{"formula": "clean NiAl(110) slab", "case": "surface Ni atom (bonded to 6 Al and 4 Ni, and to C and S of the adsorbate; 0.1 Å below the adsorbate-free surface's top heavy atom) beside intact adsorbed COS, coverage 1.08 per nm²", "xc": "RPBE ΔSCF on r²SCAN+rVV10 geometries", "remark": "its lab check passed, but had no case like this; at best metastable, as a reacted form is lower", "BE(Ni 2p3/2) relative to the Fermi edge with single-line experimental calibration [eV]": 852.59, "Ni 2p3/2 binding energy shift relative to the substrate peak [eV]": -0.29}
{"formula": "bare NiSi(010), in the setting Pnma, whose b is the shortest axis", "case": "surface Ni atom (bonded to 4 Si, and to C and Zn of the adsorbate; 0.3 Å above the adsorbate-free surface's top heavy atom) beside intact adsorbed ZnMe2, coverage 0.89 per nm²", "xc": "r²SCAN ΔSCF on r²SCAN+rVV10 geometries", "remark": "its lab check passed, but had no case like this; the thin slab distorts; the surface is metastable, as it has a lower form; its calibration, in a metal, may not carry over; at best metastable, as a reacted form is lower", "BE(Ni 2p3/2) relative to the Fermi edge with single-line experimental calibration [eV]": 852.87}